DFT results

substrate-free HfO2 film 6 cation layers thick, cut parallel to the (100) plane of the antipolar Pbca crystal, reference cell for hkl: 10.0 × 5.2 × 5.0 Å, adsorbate loading per face: 1 H2O per 26 Å²
functional: LDA on r²SCAN+rVV10 geometries
remark: the same calculation in r2SCAN+rVV10 missed its lab check
surface energy (mean of both faces, relative to the crystal and free H2O at 0 K): 0.8 J/m2
energy change from the bare film (per H2O taken up, negative if favorable): -2.315 eV

unsupported 8-cation-layer (110) slab cleaved from ferroelectric o-ZrO2 (Pca21), unpassivated film, in-plane lattice biaxially strained by -1.5%, c is the polar axis
functional: r²SCAN on r²SCAN+rVV10 geometries
remark: not checked against measurements
surface energy (mean of both faces, relative to the equally strained crystal): 1.7 J/m2
energy relative to the bulk monoclinic (P21/c) phase without strain: 563.8 meV per cation
energy of the equally strained crystal that it was cut from relative to the bulk monoclinic (P21/c) phase without strain: 77.1 meV per cation
magnitude of the difference between its faces' vacuum levels: 0.00 eV

unsupported 8-cation-layer (101) slab cleaved from ferroelectric o-Hf0.5Zr0.5O2 (Pca21), c-axis polarization, plane-by-plane Hf/Zr alternation, 1 extra F⁻ on the + surface and as many extra H⁺ on the − surface per 37 Å² cell
functional: one-shot HSE06 on r²SCAN+rVV10 orbitals and geometries
remark: not checked against measurements
surface energy (mean of both faces, relative to the crystal and free HF at 0 K): 1.1 J/m2
energy relative to the bulk monoclinic (P21/c) phase and free HF at 0 K: 378.7 meV per cation
energy of the crystal that it was cut from relative to the bulk monoclinic (P21/c) phase: 66.1 meV per cation
energy change from the bare film (per pair of charges put on the faces, taking up HF, negative if favorable): -3.283 eV

free-standing TiO2 in the rutile structure (P42/mnm, (001) slab, thickness = 12 cation layers), uncovered surfaces
functional: one-shot HSE06 on r²SCAN+rVV10 orbitals and geometries
remark: not checked against measurements
surface energy (mean of both faces): 1.3 J/m2